First-principles data

TaW₃GeSi₇ [No. 99], substitutional Nb impurity at the W site (next to 10 Si), dopant: Nb, 8.33% by DFT (r2SCAN) → DOS within ~0.4 eV of EF 0.219 states/eV per atom
ZnCd₄Se₂S₃ [No. 5] by hybrid DFT (HSE06) → mass per unit volume 4.984 g/cm3, ⟨dNN⟩ 2.478 Å, lattice parameter a 13.14 Å, cell parameter along the b axis 5.902 Å, unit cell dimension c 9.305 Å, β angle of the conventional unit cell 134.7 degrees
Zr₂ZnIn [No. 123], neutral In interstitial, 32-atom supercell by SG4 (remark: doubtful: a label or description may not fit the structure that was computed) → DOS within ~0.4 eV of EF 0.771 states/eV per atom
PdNb₂Te₆, 2D form by DFT (r2SCAN) → work function Φ 4.82 eV
Hg4Zn2Se3Te3 [P3m1], Cu substituting for Zn (next to 4 Se), 1 in 6 by OFR2 (remark: doubtful: it includes the strain energy of another functional's geometry) → substitution energy 1.36 eV
rutile-type silicon dioxide, substitutional Li impurity at the Si site, 1 of 8 replaced by DFT (PBEsol) (remark: doubtful: the moment doesn't fit the electron count, so bands are partly filled on this k-mesh) → net μ_spin per cell 1.932 μB, maximum site-projected spin moment 0.233 μB
Co₃Si₂ [No. 164], substitutional Sb impurity at the Si site, 1 of 12 replaced by WC (remark: doubtful: it includes the strain energy of another functional's geometry) → substitution energy 2.77 eV
Zr₂NiS₄ [No. 8] by r2SCAN+rVV10 → formation energy per atom -1.65 eV atom⁻¹
Ba₂Zn₄InGe₃ [No. 115], neutral Ge vacancy (4-fold site), 30-atom supercell by BEEF-vdW → DOS within ~0.4 eV of EF 0.324 states/eV per atom
La2Fe3 [P-3m1], (10-10) surface, 10.5 Å film by hybrid DFT (HSE06) → magnetic moment per atom 1.24 μB per atom
Sr₃Au₂Sn (101) [No. 123], 7.2 Å slab by hybrid DFT (HSE06) → work function Φ 3.05 eV
WTiSi₃C₅ [No. 156], neutral C vacancy (next to 3 Si and 1 W), 40-atom supercell, elemental reference states by r2SCAN+SOC (remark: doubtful: it includes the strain energy of another functional's geometry) → defect formation enthalpy ΔHf 1.85 eV
WPt₂Ge₃ (010) [No. 26], 9.3 Å slab by HSE12s (remark: doubtful: it includes the strain energy of another functional's geometry) → surface formation energy 2.51 J m⁻²
BeCdHg6Se8 [P-42m], neutral H interstitial, 32-atom cell, from the pure elements by DFT (PBEsol) → defect formation enthalpy ΔHf 0.95 eV
RuBiSb [P21/c], (010) surface, 13.6 Å film by HSE12s → calculated band gap 0.32 eV
CsBi₂F₇ [No. 65] by SevenNet-0 (machine-learned potential) (remark: without LO-TO splitting) → highest optical phonon frequency at Γ 422 cm^-1